Computed values

At the r2SCAN+rVV10 level, TaCrS<sub>2</sub>Se<sub>2</sub> (#156) shows a calculated band gap of 0.00 eV.